B₂NP (P-4m2), P = 4 GPa | vdW-DF3-opt2 (remark: without LO-TO splitting) | highest optical phonon frequency at Γ: 918 cm^-1